Task: estimate the r2SCAN+rVV10 result for Ba₆Te₂Se₃S [C2/m].
Answer: rms displacement along one axis at 298 K (Ba) 0.108 Å, rms displacement along one axis at 298 K (Te) 0.105 Å, rms displacement along one axis at 298 K (Se) 0.110 Å and rms displacement along one axis at 298 K (S) 0.117 Å

Task: estimate the r2SCAN+rVV10 and r2SCAN result for La₅InSe₈ [I4̄].
Answer: largest shear thickness coupling k2 3.2 %, largest clamped film e31f 0.61 C/m² and largest harvesting figure 1.6 GPa

Q: What does r2SCAN give for Ti₆Ge₅ [Ibam]?
A: The highest phonon frequency is 379 cm-1, the mean phonon frequency is 204 cm-1, the Debye temperature of the mean phonon frequency is 391 K, the widest phonon gap is 0 cm-1, the zero point energy is 37.9 meV/atom and the isochoric specific heat at 298 K is 0.386 J/(g K).

Task: estimate the r2SCAN result for Ti₆Ir₇Al₁₆ [Fm3̄m] (remark: has imaginary modes).
Answer: most imaginary phonon frequency -90 cm-1 and highest phonon frequency 428 cm-1

Q: What does r2SCAN+U give for Mn₂TiO₆ [P3̄1m] (at 600 K)?
A: The lattice thermal conductivity is 7.2 W/(m K), the isotopically pure lattice thermal conductivity is 7.3 W/(m K), the lattice thermal conductivity in 100 nm grains is 5.7 W/(m K), the lattice thermal diffusivity is 1.8 mm²/s, the isochoric heat capacity is 3.96 MJ/(m³ K) and the heat capacity weighted anharmonic linewidth percent of frequency is 2.8.

Q: What does r2SCAN+U give for In2AlMoO6 [R3] (at 600 K)?
A: The median free path (heat carriers) is 41 nm, the median speed (heat carriers) is 3.6 km/s and the median lifetime (heat carriers) is 9.3 ps.

Task: estimate the HSE06 result for the O(1s) photoemission peak of Ba₆Ni₅O₁₅ [R32].
Answer: binding energy from the valence band top 526.67 eV

Task: estimate the r2SCAN+rVV10 result for ordered HgSe₀.₂₅S₀.₇₅ [Pmn2₁].
Answer: mean phonon frequency (Hg) 55 cm-1, mean phonon frequency (Se) 146 cm-1 and mean phonon frequency (S) 237 cm-1